{"formula": "gas-phase reaction BH2(NCO)⁻ → BH(NCO) + H⁻", "xc": "ωB97M-V//ωB97X-D3(BJ)", "remark": "not checked against measurements", "0 K dissociation energy [eV]": 3.83}